compound  symmetry  theory  formation energy per atom [eV atom⁻¹]
orthorhombic InNb$_{10}$Sn$_3$Ta$_2$  Pmmm, no. 47  r2SCAN  -0.2